| formula | space group | method | result |
|---|---|---|---|
| Ba3Fe2O9Zn | #164 | r²SCAN+U | ρλ along the worst axis 36.0 ×10⁻¹⁶ Ω m²; degree of spin polarization of the current 58 % |
| Ca2Mg3 | #123 | r2SCAN | ρλ along the worst axis 15.0 ×10⁻¹⁶ Ω m² |
| BaIn6Sr | #25 | r2SCAN | ρλ along the worst axis 101 ×10⁻¹⁶ Ω m² |
| BFeMo | #62 | r2SCAN | ρλ along the worst axis 22.6 ×10⁻¹⁶ Ω m² |
| Co2NiSc3 | #123 | r2SCAN | ρλ along the worst axis 16.5 ×10⁻¹⁶ Ω m²; degree of spin polarization of the current 58 % |
| Ni4Y3Zn4 | #71 | r2SCAN | ρλ along the worst axis 26.4 ×10⁻¹⁶ Ω m² |
| PPdY | #194 | r2SCAN | ρλ along the worst axis 42.9 ×10⁻¹⁶ Ω m² |
| LaFeP2 | P4/nmm | r2SCAN | ρλ along the worst axis 63.9 ×10⁻¹⁶ Ω m² |
| Au5GaSb | #123 | r2SCAN | ρλ along the worst axis 15.5 ×10⁻¹⁶ Ω m² |
| HfPd6Ga | P4/mmm | r2SCAN | ρλ along the worst axis 22.9 ×10⁻¹⁶ Ω m² |
| Au5CaLa4 | #123 | r2SCAN | ρλ along the worst axis 21.4 ×10⁻¹⁶ Ω m² |
| As3IrLa8Te4 | #166 | r²SCAN+rVV10 | ρλ along the worst axis 52.1 ×10⁻¹⁶ Ω m²; degree of spin polarization of the current -30 % |
| Ga3IrRh2Ti3 | #189 | r2SCAN | ρλ along the worst axis 51.3 ×10⁻¹⁶ Ω m² |
| CS3Te4Y8 | #166 | r2SCAN | ρλ along the worst axis 75.5 ×10⁻¹⁶ Ω m² |
| BiCu6Pd12 | #148 | r2SCAN | ρλ along the worst axis 17.5 ×10⁻¹⁶ Ω m² |
| Ag2BiGa2 | #127 | r2SCAN | ρλ along the worst axis 12.7 ×10⁻¹⁶ Ω m² |
| AgTe5Y6 | #12 | r²SCAN+rVV10 | ρλ along the worst axis 42.6 ×10⁻¹⁶ Ω m² |
| Al3Ba2Ga4Mg | #115 | r2SCAN | ρλ along the worst axis 51.1 ×10⁻¹⁶ Ω m² |
| Sr4Au2Bi5 | P2/m | r²SCAN+rVV10 | ρλ along the worst axis 44.8 ×10⁻¹⁶ Ω m² |
| Au3In3Sb | #148 | r2SCAN | ρλ along the worst axis 18.8 ×10⁻¹⁶ Ω m² |
| CFSc3Se | #11 | r2SCAN | ρλ along the worst axis 62.7 ×10⁻¹⁶ Ω m² |
| NbSn3 | #44 | r2SCAN | ρλ along the worst axis 36.9 ×10⁻¹⁶ Ω m² |
| Ba2Mg9Sr | #166 | r2SCAN | ρλ along the worst axis 21.6 ×10⁻¹⁶ Ω m² |
| As5PSr8 | #82 | r²SCAN+rVV10 | ρλ along the worst axis 35.8 ×10⁻¹⁶ Ω m² |